Computed values

[HSE06 + Boltzmann transport with a constant mean free path] BaGe₃ [P6₃/mmc, #194], r2SCAN-optimized geometry (remark: not checked against measurements): transverse ordinary magnetoresistance Δρ/ρ0 (three-axis mean, B × mean free path = 100 T·nm) = 1.1 %, transverse ordinary magnetoresistance Δρ/ρ0 (three-axis mean, B × mean free path = 1000 T·nm) = 27 %, three-axis-averaged longitudinal orbital magnetoresistance at Bλ = 100 T·nm = 0.54 %, three-axis-averaged longitudinal orbital magnetoresistance at Bλ = 1000 T·nm = 11 %
[r2SCAN with semicore states] amorphous indium gallium zinc oxide with an atomic ratio of In:Ga:Zn = 4:1:1, In atom (bonded to 6 O at 2.12 to 2.46 Å), quenched, defect-free, sample ID 2 (remark: such values missed their lab check, which had only other elements; a learned potential made the glass): ¹¹⁵In C_Q = 304 MHz
[LDA on r2SCAN+rVV10 geometries] polar o-phase (Pca21) ZrO₂ (011) film with 8 layers of metal ions and vacuum on both sides, P ∥ c, 1 H₂O(ads) per face and 1 H⁺ transferred (+ face → − face) per 38 Å² cell (remark: not checked against measurements; rough, as the bare film leaves this phase): ΔE_ads per cell for H₂O on the clean film (negative for exothermic adsorption) = -3.006 eV
[r²SCAN] N on O's site in amorphous In-Ga oxide (In:Ga = 3:1), at an O site originally bonded to In at 2.13 Å, In at 2.21 Å, In at 2.31 Å, In at 2.64 Å (remark: a learned potential made the glass; not checked against measurements, and a related check on crystals missed; one site in one model): energy of the oxygen vacancy filling reaction with half a molecule of N₂ (defect charge 0 unfilled and -1 filled, Fermi level at the conduction band minimum, negative if favoured) = 0.92 eV, energy of the oxygen vacancy filling reaction with half a molecule of N₂ (defect charge +2 unfilled and -1 filled, Fermi level at the conduction band minimum, negative if favoured) = 2.42 eV
[rev-vdW-DF2] clean (110) surface of molybdenum, band of the antisymmetric C-H stretch of CH3 bonded to C (2 modes per cell) at the reacting site after the step EtSH → SEt* + H* (EtSH dissociates at a bond to H), 1.1 nm² per periodic cell (remark: such values missed their lab check in r2SCAN+rVV10; the product may have lower forms): harmonic freq. (intensity-weighted avg.) = 3006 1/cm
[HSE06] sinoite (Si₂N₂O), Ti(Si) defect, charge -1, spin 1/2, about C1 symmetry, nucleus: Ti with 1 O at 1.84 Å and 3 N at 1.95 to 1.97 Å, part of the defect and with the most spin (remark: transition-metal guests' couplings missed their lab check; the orbital term is left out, and may be large): axial component of the ⁴⁷Ti hyperfine tensor, (A∥ − a_iso)/2 = 15.5 MHz
[r2SCAN+rVV10] Ruddlesden-Popper Sr3Hf2O7, stress-free (remark: not checked against measurements): energy relative to 2 perovskite SrHfO3 + 1 rock-salt SrO = 109.9 meV per formula unit
[ωB97M-V/SMD//B3LYP-D4 with 12 explicit outer waters] aqueous half-reaction [FeF3(H2O)3] + e⁻ ⇌ [FeF3(H2O)3]⁻ (remark: the method's mean absolute error on like measurements is 0.19 V): standard reduction potential E° versus the standard hydrogen electrode = 0.51 V